DFT results

formula & system & functional & remark & segregation energy from the seventh atomic layer to the fifth atomic layer (negative if favourable) [eV] \\
\hline
(2×4) mixed-dimer phase of the bare InP(001) surface & neutral S atom on P's site, 2.77 nm² cell & HSE06-D3(BJ)//r2SCAN+rVV10 & r2SCAN+rVV10 missed its lab check; includes a rearrangement of the surface & -0.17 \\